Simulation summary

Task: estimate the HSE result for Si on Hf's site next to Ta on Hf's site in monoclinic HfO2 (P21/c) (charge 0, spin 1/2, about C1 symmetry, nucleus: O with 1 Si at 1.70 Å and 2 Hf at 2.13 Å, 1.7 Å from the atom with the most spin).
Answer: p contribution to the site's PAW-sphere spin magnetisation 0.032 electrons

Task: estimate the r²SCAN with half a core hole result for an O atom (neighbours Ga at 1.81 Å (which has 4 O), In at 2.12 Å (6 O), In at 2.15 Å (6 O); 1.58 Å from the defect) at an O vacancy (charge +2; the missing O was bonded to 3 In and 1 Ga; nearest metals In at 2.0 Å, Ga at 2.2 Å, In at 2.4 Å, In at 2.8 Å and Zn at 3.5 Å) in amorphous InGaZnO$_4$ with a low mass density of 4.75 g cm⁻³ (remark: such values missed their lab check; a learned potential made the glass).
Answer: defect-induced shift of the same atom's O K-edge onset -0.36 eV and E$_{centroid}$(with defect) − E$_{centroid}$(without defect) for the same atom's O K-edge absorption 0.09 eV

Task: estimate the ωB97M-V//ωB97X-D3(BJ) result for the gas-phase dissociative electron attachment e⁻ + W(CO)4(NMe3) → W(CO)4⁻ + NMe3 (remark: not checked against measurements).
Answer: 0 K thermochemical limit for the reaction -0.13 eV

Task: estimate the GGA-PBEsol result for vacancy-assisted diffusion of substitutional Te on Si sites in 3C-silicon carbide (path: the lowest for long-range travel, charge 0) (remark: depends on the cell's size; not checked against measurements).
Answer: migration barrier E$_m$ 5.67 eV, migration volume ΔV$_m$ = ∂E$_m$/∂P 12.1 Å3, dE_m/dε for in-plane biaxial strain, (001) plane (ε > 0 in tension, min. over orientations) -358 meV/%, biaxial strain sensitivity of the activation energy for migration, (001) plane, tension positive, signed maximum over orientations -26 meV/%, min. dE_m/dε over orientations (uniaxial stress ∥ [110], tensile ε > 0) -187 meV/% and maximum strain derivative of the migration barrier over orientations, uniaxial stress along [110] (tensile strain positive) 60 meV/%

Task: estimate the harmonic transition-state theory on rev-vdW-DF2 result for the bond-breaking step that turns adsorbed CH$_3$CH(CH$_3$)NCHCNC(CH$_3$)CH$_3$ into adsorbed CH$_3$CH(CH$_2$)NCHCNC(CH$_3$)CH$_3$ plus hydrogen adatom on Co/Si-terminated CoSi$_2$(110) (remark: this method missed its lab check on barriers).
Answer: log10 of the forward rate constant in s⁻¹ at 200 °C 3.9, log10 of the forward rate constant in s⁻¹ at 300 °C 5.3, log10 of the forward rate constant in s⁻¹ at 400 °C 6.4 and 300 °C reverse rate constant per site at unit coverages, log10(k/s⁻¹) 5.5

Q: What does DD-RSH-CAM give for an In atom occupying an Al lattice site (InAl) in Ga$_3$AlP$_4$ (P-43m) (an ordered alloy)?
A: The shortest In–P separation, defect charge 0 is 2.51 Å and the distance of the In atom from the lattice site, charge 0 is 0.00 Å.

Q: What does HSE give for an added W atom (bonded to 6 O at 1.78 to 2.21 Å; 3.0 Å into the amorphous In3GaZn2O8 from the interface) at W on In's site with added H (charge +4; 4.5 Å into the amorphous In3GaZn2O8 from the interface) in a stack of HfO$_2$ on In$_3$GaZn$_2$O$_8$ (both amorphous) (remark: one small model of the interface; includes a wider rearrangement of the stack)?
A: The net charge on W from ground-state IAO population analysis is 2.02 e.

Q: What does G0W0@ωB97X-D3(BJ)//ωB97X-D3(BJ) give for gaseous ZnEt2(NHMe2) (name: (dimethylamine)diethylzinc) (remark: not checked against measurements)?
A: The binding energy of occupied level 2 counted down from the HOMO, degenerate levels counted once is 8.9 eV, the binding energy of occupied level 3 counted down from the HOMO, degenerate levels counted once is 11.2 eV, the binding energy of occupied level 4 counted down from the HOMO, degenerate levels counted once is 11.5 eV, the binding energy of occupied level 5 counted down from the HOMO, degenerate levels counted once is 11.8 eV, the binding energy of occupied level 6 counted down from the HOMO, degenerate levels counted once is 11.9 eV and the binding energy of occupied level 7 counted down from the HOMO, degenerate levels counted once is 12.2 eV.

Q: What does HSE give for an undercoordinated C atom with three Si neighbours near the interface of 4H-SiC/SiO$_2$ on the polar faces of the 4H-SiC (0.8 Å into the 4H-SiC from interface 2, the C face, (000-1), of 4H-SiC against SiO2, total charge -1, reaction: C-H → bare C + H in a nearby bond) (remark: one path at one site in one model; the bonds that change differ from those named; the products have a lower arrangement; this method missed its lab check)?
A: The energy of the final state relative to the neutral passivated site alone and an electron at the conduction edge of 4H-SiC is 3.76 eV.

Q: What does HSE give for a La atom occupying a Zr lattice site (LaZr) in monoclinic zirconia (P2$_1$/c) (net spin 2 μB at charge +1 and 1 μB at charge 0) (remark: the same atoms are lower as another defect; from an extrapolated curve; such barriers missed their lab check, and real ones can be far lower)?
A: The classical barrier for electron capture at charge state +1 (configuration-coordinate diagram) is 1.85 eV and the nonradiative electron capture barrier in the Marcus approximation, charge state +1 before capture is 2.41 eV.

Q: What does RPBE ΔSCF on r²SCAN+rVV10 geometries give for a Ta atom (bonded to 5 Cl, and to 3 W of the surface) of intact adsorbed TaCl5 on bare W(110) surface (coverage 0.88 per nm²) (remark: its lab check passed, but had no case like this; partly dissociated, with a bond stretched by over 18%; its calibration, in a metal, may not carry over; at best metastable, as a reacted form is lower; less sure for a transition metal in a compound)?
A: The E$_B$(Ta 4f7/2) (E$_F$ = 0, calibrated to one experimental line) is 23.66 eV.

Task: estimate the ωB97M-V//ωB97X-D3(BJ) result for the gas-phase dissociative ionization e⁻ + TeMe(NiPr2) → TeMe + NiPr2⁺ (rearranged) + 2 e⁻ (remark: not checked against measurements).
Answer: 0 K thermochemical limit for the reaction 6.25 eV

Q: What does transition-state theory with Eckart tunneling on ωB97M-V//ωB97X-D3(BJ) give for Ti(CH$_3$O)$_2$Cl$_2$ + CH$_3$OH → Ti(CH$_3$O)$_3$Cl + HCl (gas-phase protonolysis) (remark: this method missed its lab check on rates)?
A: The log10(k$_∞$/k$_{coll}$) at 100 °C is -7.0, the log10(k$_∞$/k$_{coll}$) at 200 °C is -6.7, the log10(k$_∞$/k$_{coll}$) at 300 °C is -6.4 and the log10(k$_∞$/k$_{coll}$) at 400 °C is -6.2.

Q: What does HSE give for a pair made of a Ti atom occupying a Mg lattice site and a Ga atom occupying a Mg lattice site (TiMg–GaMg) in rock-salt magnesium oxide (charge 0, spin 1/2, about C2v symmetry, nucleus: O with 5 Mg at 2.09 to 2.13 Å and 1 Ti at 2.34 Å, 2.34 Å from the atom with the most spin, mean of 2 alike) (remark: this charge is never the stable one)?
A: The ¹⁷O Fermi contact term is 0.46 MHz, the anisotropic ¹⁷O hyperfine coupling constant b (A∥ = a + 2b) is -0.59 MHz, the eQV_zz/h at the ¹⁷O nucleus is -0.79 MHz, the quadrupolar asymmetry parameter η$_Q$ is 0.37, the spin-up minus spin-down electron count in the atom's Voronoi cell is 0.006 electrons and the p contribution to the site's PAW-sphere spin magnetisation is -0.001 electrons.

Q: What does rev-vdW-DF2 on r²SCAN+rVV10 geometries give for a single Mn adatom on free-standing monolayer h-BN with one B monovacancy under 2% biaxial tensile strain (remark: the same calculation in r2SCAN+rVV10 missed its lab check)?
A: The energy of the lowest-energy site referenced to the adatom on the pristine sheet is -8.24 eV and the transition-state energy of through-layer migration, adatom on the pristine layer as reference is -7.69 eV.

Q: What does PBEsol on HSE06 geometries give for a pair made of an O vacancy defect and a Sr atom occupying a La lattice site (VO–SrLa) in A-type lanthanum oxide (charge 0, spin 1/2, on the O site with 6 La at a mean 2.73 Å, about Cs symmetry, nucleus: La with 7 O at 2.35 to 2.73 Å, 3.82 Å from the atom with the most spin, mean of 2 alike)?
A: The spin-up minus spin-down electron count in the atom's Voronoi cell is 0.001 electrons.